DFT results

* ZrAuIn (No. 215): PBEsol heat of formation -0.25 eV atom⁻¹
* C14H10N4S4 (No. 12): rVV10 heat of formation 0.04 eV atom⁻¹
* ordered MgGeAs1.5P0.5 (No. 5): r2SCAN heat of formation -0.37 eV atom⁻¹
* Ag2CdSnSe3Te (No. 8): MACE-MPA-0+D3(BJ) (machine-learned potential) heat of formation -0.26 eV atom⁻¹
* Mg2Be3SSe4 (No. 160): r2SCAN heat of formation -1.09 eV atom⁻¹
* vanadium(IV) sulfide (No. 227): MS-PBEl heat of formation -0.75 eV atom⁻¹
* Mg2AgO6I (No. 146), R3 order with 88% unlike pairs: SevenNet-0 (machine-learned potential) heat of formation -1.30 eV atom⁻¹
* LaPtGeSi (No. 63): optB86b-vdW heat of formation -1.05 eV atom⁻¹